DFT results

Within r²SCAN, HfZrRu (I4mm) is found to have a 400–700 nm absorption cross section per volume of a sphere in water in the small-particle limit of 9.7 μm²/μm³ and a 700–1350 nm absorption cross section per volume of a sphere in water in the small-particle limit of 5.8 μm²/μm³.
Hf2Rh4Pt2B (I4/mmm) was studied in r²SCAN, where its 400–700 nm absorption cross section per volume of a sphere in water in the small-particle limit equals 8.6 μm²/μm³ and its 700–1350 nm absorption cross section per volume of a sphere in water in the small-particle limit equals 3.1 μm²/μm³.